| Formula | Space group | Case | Functional | Electron affinity [eV] |
|---|---|---|---|---|
| FInS4Sb2 | - | two-dimensional (2D) nanosheet | LDA | 4.5 |
| La2OS2(010) | No. 36 | 15.3 Å thick layer | HSE06 | 2.4 |
| PtS5SeSn2 | - | neutral Sn-site vacancy (V_Sn) (next to 5 S and 1 Se) in a sheet, 27-site supercell | optB88-vdW | 5.8 |
| I2PdSe6 | - | As substituting for Se (As_Se) (site 2 of 3) in a sheet, 1 in every 24 substituted | HSE06+D3(BJ) | 4.7 |
| Al2InNP2(100) | No. 119 | 9.4 Å thick layer | r²SCAN | 4.1 |
| Hf2S9SeSn3 | No. 8 | two-dimensional (2D) nanosheet, 2-layer | LDA | 5.6 |
| AgAsLi2S4(100) | No. 121 | 13.9 Å thick layer | GAM | 4.6 |
| CsRbTe3(110) | No. 36 | 13.7 Å thick layer | LDA | 3.3 |